compound & case & method & remark & result \\
\hline
oxygen vacancy near the SiO$_{2}$/Si(110) interface & 5.0 Å into the amorphous SiO2 from interface 1, total charge 0, reaction: Si-Si + H2 → Si-H + H-Si & r2SCAN + transition-state theory with a kT/h prefactor & one path at one site in one model; not checked against measurements & log10(k$_{f}$/s⁻¹) with zero-point energy correction at 125 °C -13.2; log10(k$_{f}$/s⁻¹) with zero-point energy correction at 400 °C -2.3; log10 k$_{r}$ (s⁻¹, ZPE-corrected, T = 125 °C) -18.2; log10 k$_{r}$ (s⁻¹, ZPE-corrected, T = 400 °C) -5.2 \\
N3≡Ga• dangling bond near the SiO$_{2}$/Al$_{0.25}$Ga$_{0.75}$N polar-face interfaces & 0.6 Å into the Al0.25Ga0.75N from interface 1, the metal face, (0001), of Al0.25Ga0.75N against SiO2, total charge 0, reaction: among the atoms of Ga-H + H′2, a step that breaks Ga-H and H-H and forms Ga-O and H-H & RPBE + transition-state theory with a kT/h prefactor & one path at one site in one model; a more direct path may be much lower; the H2 is bound to the site; not checked against measurements & log10(k$_{f}$/s⁻¹) with zero-point energy correction at 125 °C 6.9; log10(k$_{f}$/s⁻¹) with zero-point energy correction at 400 °C 9.6 \\
O vacancy in the near-interface region of SiO$_{2}$ on strained Si$_{0.75}$Ge$_{0.25}$(110) (matched to Si) & 0.1 Å into the Si0.75Ge0.25 from interface 1, total charge +1, reaction: Si-H-Si → Si-Si + H on a nearby anion & HSE06 + transition-state theory with a kT/h prefactor & one path at one site in one model; not checked against measurements & log10(k$_{f}$/s⁻¹) with zero-point energy correction at 125 °C -9.8; log10(k$_{f}$/s⁻¹) with zero-point energy correction at 400 °C -0.3 \\
intact Al–O bond near the amorphous Al$_{2}$O$_{3}$/amorphous SiO$_{2}$ interface & 0.6 Å into the amorphous Al2O3 from interface 1, total charge 0, reaction: among the atoms of Al-O + HF, a step that breaks Al-O, Al-O, Al-F and O-H and forms Al-F, Al-F, O-H and O-H & HSE06 + transition-state theory with a kT/h prefactor & one path at one site in one model; a more direct path may be much lower; not checked against measurements & log10(k$_{f}$/s⁻¹) with zero-point energy correction at 125 °C -19.1; log10(k$_{f}$/s⁻¹) with zero-point energy correction at 400 °C -5.8; log10 k$_{r}$ (s⁻¹, ZPE-corrected, T = 125 °C) -15.7; log10 k$_{r}$ (s⁻¹, ZPE-corrected, T = 400 °C) -3.8 \\